We ran PET-OMat-S (machine-learned potential) on CuGe2As3 (space group Imm2) and found that its formation energy per atom is -0.02 eV atom⁻¹.

When trigonal BiPtTlO6 (space group P312) is calculated with MACE-MPA-0 (machine-learned potential), the formation energy per atom is -0.83 eV atom⁻¹.

We ran r2SCAN-L on tetragonal AuZrMg2 (space group I4/mmm) and found that its formation energy per atom is -0.28 eV atom⁻¹.

When trigonal RhNiF6 (space group P312) is calculated with GGA-PBEsol, the formation energy per atom is -1.56 eV atom⁻¹.

When monoclinic SnPb2CdTe3S (space group Pm) is calculated with DFT-LDA (remark: doubtful: it includes the strain energy of another functional's geometry), the formation energy per atom is -0.32 eV atom⁻¹.

When orthorhombic Hg2Mg2CsAs3 (space group Pmmm) is calculated with SevenNet-l3i5 (machine-learned potential), the formation energy per atom is -0.36 eV atom⁻¹.

When EuLiP (space group P63/mmc) is calculated with PET-OMat-S (machine-learned potential), the formation energy per atom is -1.04 eV atom⁻¹.

We ran OFR2 on CaLa2Ag6 (space group P6/mmm) (remark: doubtful: it includes the strain energy of another functional's geometry) and found that its formation energy per atom is -0.25 eV atom⁻¹.

Measurements on PdS2 (Pbca) find a formation enthalpy of -78.211 kJ/mol, or -0.2702 eV/atom (298 K). When 1T-palladium disulfide (space group P-3m1) is calculated with vdW-DF-cx, the formation energy per atom is -0.51 eV atom⁻¹.

When trigonal VTiZrN3 (space group P3m1) is calculated with DFT-LDA, the formation energy per atom is -2.09 eV atom⁻¹.

Experiment gives AgGaSe2 (I-42d) a formation enthalpy of -239.4 kJ/mol (298 K, EMF). We ran SCAN on orthorhombic AgGaSe2 (silver gallium selenide) (space group Ibam) (remark: doubtful: it includes the strain energy of another functional's geometry) and found that its formation energy per atom is -0.39 eV atom⁻¹.

When tetragonal GaHgCdCuSe4 (space group I-4) is calculated with optB88-vdW (remark: doubtful: it includes the strain energy of another functional's geometry), the formation energy per atom is -0.43 eV atom⁻¹.